When Cd4ZnSe5 (space group R3m) is calculated with derived from AMSET without the carriers' screening of phonons (r²SCAN's bands fitted to HSE06's, with spin-orbit coupling), and from the phonons' Boltzmann equation (r²SCAN+rVV10), the ZT_max (p-type, T = 600 K, κph scaled from 300 K) is 0.183.

When ZnSbO2Cl (space group P21/m) is calculated with derived from AMSET without the carriers' screening of phonons (r²SCAN's bands fitted to HSE06's, with spin-orbit coupling), and from the phonons' Boltzmann equation (r²SCAN+rVV10), the ZT_max (p-type, T = 600 K, κph scaled from 300 K) is 0.060.

We ran derived from AMSET without the carriers' screening of phonons (r²SCAN's bands fitted to HSE06's, with spin-orbit coupling), and from the phonons' Boltzmann equation (r²SCAN+rVV10) on 2H-NbLiSe2 (space group P63/mmc) and found that its ZT_max (p-type, T = 600 K, κph scaled from 300 K) is 0.179.

When In2Sr3P4 (space group Pnnm) is calculated with derived from AMSET without the carriers' screening of phonons (r²SCAN's bands fitted to HSE06's, with spin-orbit coupling), and from the phonons' Boltzmann equation (r²SCAN+rVV10), the ZT_max (p-type, T = 600 K, κph scaled from 300 K) is 0.212.

When chalcopyrite CuBS2 is calculated with derived from AMSET without the carriers' screening of phonons (r²SCAN's bands fitted to HSE06's, with spin-orbit coupling), and from the phonons' Boltzmann equation (r²SCAN), the ZT_max (p-type, T = 600 K, κph scaled from 300 K) is 0.243.

When LiSi2N3 (space group Cmc21) is calculated with derived from AMSET without the carriers' screening of phonons (r²SCAN's bands fitted to HSE06's, with spin-orbit coupling), and from the phonons' Boltzmann equation (r²SCAN), the ZT_max (p-type, T = 600 K, κph scaled from 300 K) is 0.016.

When Zn2SiS4 (space group I-42m) is calculated with derived from AMSET without the carriers' screening of phonons (r²SCAN's bands fitted to HSE06's, with spin-orbit coupling), and from the phonons' Boltzmann equation (r²SCAN), the ZT_max (p-type, T = 600 K, κph scaled from 300 K) is 0.057.

We ran derived from AMSET without the carriers' screening of phonons (r²SCAN's bands fitted to HSE06's, with spin-orbit coupling), and from the phonons' Boltzmann equation (r²SCAN+rVV10) on In2Te2S (space group Cc) and found that its ZT_max (p-type, T = 600 K, κph scaled from 300 K) is 0.295.

When InZnPS (space group R3m) is calculated with derived from AMSET without the carriers' screening of phonons (r²SCAN's bands fitted to HSE06's, with spin-orbit coupling), and from the phonons' Boltzmann equation (r²SCAN+rVV10), the ZT_max (p-type, T = 600 K, κph scaled from 300 K) is 0.113.

We ran derived from AMSET without the carriers' screening of phonons (r²SCAN's bands fitted to HSE06's, with spin-orbit coupling), and from the phonons' Boltzmann equation (r²SCAN+U) on Sr3Ga2P4 (space group C2/c) and found that its ZT_max (p-type, T = 600 K, κph scaled from 300 K) is 0.1705.

When PdAg2O2 (space group Immm) is calculated with derived from AMSET without the carriers' screening of phonons (r²SCAN's bands fitted to HSE06's, with spin-orbit coupling), and from the phonons' Boltzmann equation (r²SCAN), the ZT_max (p-type, T = 600 K, κph scaled from 300 K) is 0.292.

When Ge2SeS (space group Pmc21) is calculated with derived from AMSET without the carriers' screening of phonons (r²SCAN's bands fitted to HSE06's, with spin-orbit coupling), and from the phonons' Boltzmann equation (r²SCAN+rVV10), the ZT_max (p-type, T = 600 K, κph scaled from 300 K) is 0.269.

We ran derived from AMSET without the carriers' screening of phonons (r²SCAN's bands fitted to HSE06's, with spin-orbit coupling), and from the phonons' Boltzmann equation (r²SCAN+rVV10) on ThSr3Se7 (space group Imm2) and found that its ZT_max (p-type, T = 600 K, κph scaled from 300 K) is 0.198.

When AlBi3S6 (space group P21/m) (temperature: 600, bands: hse06, carriers: holes, doping: 19) is calculated with derived from AMSET without the carriers' screening of phonons (r²SCAN's bands fitted to HSE06's, with spin-orbit coupling), and from the phonons' Boltzmann equation (r²SCAN+rVV10), the ZT_max (p-type, T = 600 K, κph scaled from 300 K) is 0.225.

When wurtzite-derived orthorhombic zinc tin nitride (space group Pna21) is calculated with derived from AMSET without the carriers' screening of phonons (r²SCAN's bands fitted to HSE06's, with spin-orbit coupling), and from the phonons' Boltzmann equation (r²SCAN+rVV10), the ZT_max (p-type, T = 600 K, κph scaled from 300 K) is 0.0448.

We ran derived from AMSET without the carriers' screening of phonons (r²SCAN's bands fitted to HSE06's, with spin-orbit coupling), and from the phonons' Boltzmann equation (r²SCAN+rVV10) on CaPb3Te4 (space group Cmmm) and found that its ZT_max (p-type, T = 600 K, κph scaled from 300 K) is 0.408.

We ran derived from AMSET without the carriers' screening of phonons (r²SCAN's bands fitted to HSE06's, with spin-orbit coupling), and from the phonons' Boltzmann equation (r²SCAN+rVV10) on chalcopyrite silver gallium diselenide and found that its ZT_max (p-type, T = 600 K, κph scaled from 300 K) is 0.79.

We ran derived from AMSET without the carriers' screening of phonons (r²SCAN's bands fitted to HSE06's, with spin-orbit coupling), and from the phonons' Boltzmann equation (r²SCAN) on GaZn2AgS4 (space group I-42m) and found that its ZT_max (p-type, T = 600 K, κph scaled from 300 K) is 0.285.

When NbCuK2S4 (space group Fddd) is calculated with derived from AMSET without the carriers' screening of phonons (r²SCAN's bands fitted to HSE06's, with spin-orbit coupling), and from the phonons' Boltzmann equation (r²SCAN+rVV10), the ZT_max (p-type, T = 600 K, κph scaled from 300 K) is 0.433.

When AlZnBS4 (space group I-4) is calculated with derived from AMSET without the carriers' screening of phonons (r²SCAN's bands fitted to HSE06's, with spin-orbit coupling), and from the phonons' Boltzmann equation (r²SCAN), the ZT_max (p-type, T = 600 K, κph scaled from 300 K) is 0.079.

When SnCa3Se4 (space group R-3m) (temperature: 600, bands: hse06, carriers: holes, doping: 19) is calculated with derived from AMSET without the carriers' screening of phonons (r²SCAN's bands fitted to HSE06's, with spin-orbit coupling), and from the phonons' Boltzmann equation (r²SCAN), the ZT_max (p-type, T = 600 K, κph scaled from 300 K) is 0.124.

We ran derived from AMSET without the carriers' screening of phonons (r²SCAN's bands fitted to HSE06's, with spin-orbit coupling), and from the phonons' Boltzmann equation (r²SCAN+rVV10) on ThSe2 (space group Pnma) and found that its ZT_max (p-type, T = 600 K, κph scaled from 300 K) is 0.408.

When BaSiN2 (space group Cmce) is calculated with derived from AMSET without the carriers' screening of phonons (r²SCAN's bands fitted to HSE06's, with spin-orbit coupling), and from the phonons' Boltzmann equation (r²SCAN+rVV10), the ZT_max (p-type, T = 600 K, κph scaled from 300 K) is 0.052.

When InZn2AgTe4 (space group I-42m) is calculated with derived from AMSET without the carriers' screening of phonons (r²SCAN's bands fitted to HSE06's, with spin-orbit coupling), and from the phonons' Boltzmann equation (r²SCAN), the ZT_max (p-type, T = 600 K, κph scaled from 300 K) is 0.408.